Computed values

HSE12 gives a neutral In interstitial in Ca2AgIn8 [P4/mmm] (44-atom cell) a density of states within about 0.4 eV of the Fermi level of 0.327 states/eV per atom.